SrPd5P2 (Immm); DFT-r2SCAN; energy of the lowest-lying plasmon 14.90 eV; spectral width of the hyperbolic regime 0.00 eV
hexagonal Zr4GaC3 (P63/mmc, no. 194); DFT-r2SCAN; energy of the lowest-lying plasmon 16.32 eV; spectral width of the hyperbolic regime 0.00 eV
cubic Mn6Ni16As7 (Fm-3m, no. 225); DFT-r2SCAN; energy of the lowest-lying plasmon 19.38 eV
tetragonal CaNiBN (P4/nmm, no. 129); DFT-r2SCAN; energy of the lowest-lying plasmon 12.24 eV; spectral width of the hyperbolic regime 0.47 eV
tetragonal TaPt6In (P4/mmm, no. 123); DFT-r2SCAN; energy of the lowest-lying plasmon 23.86 eV; spectral width of the hyperbolic regime 0.00 eV
tetragonal Ta4CoP (P4/mcc, no. 124); DFT-r2SCAN; energy of the lowest-lying plasmon 19.71 eV; spectral width of the hyperbolic regime 0.00 eV
tetragonal Hf4N3 (I4/mmm, no. 139); DFT-r2SCAN; energy of the lowest-lying plasmon 16.20 eV; spectral width of the hyperbolic regime 0.00 eV
monoclinic Mo5C2 (C2/c, no. 15); DFT-r2SCAN; energy of the lowest-lying plasmon 23.69 eV; spectral width of the hyperbolic regime 0.00 eV
cubic Zr3Ni20B6 (Fm-3m, no. 225); DFT-r2SCAN; energy of the lowest-lying plasmon 17.91 eV
Ni5P4 (P63mc); DFT-r2SCAN; energy of the lowest-lying plasmon 20.97 eV; spectral width of the hyperbolic regime 0.00 eV
CeAgSb2 (P4/nmm); r2SCAN+rVV10; energy of the lowest-lying plasmon 13.22 eV
cubic Mn2FeGe (F-43m, no. 216); DFT-r2SCAN; energy of the lowest-lying plasmon 18.12 eV
tetragonal Ta4W (I4/m, no. 87); DFT-r2SCAN; energy of the lowest-lying plasmon 20.61 eV; spectral width of the hyperbolic regime 0.00 eV
rhombohedral As10Te3 (R-3m, no. 166); r2SCAN+rVV10; energy of the lowest-lying plasmon 18.51 eV; spectral width of the hyperbolic regime 0.00 eV
Ni20AlB14 (Fm-3m); DFT-r2SCAN; energy of the lowest-lying plasmon 9.80 eV
tetragonal V5SiC2 (I4/mcm, no. 140); DFT-r2SCAN; energy of the lowest-lying plasmon 23.44 eV; spectral width of the hyperbolic regime 0.00 eV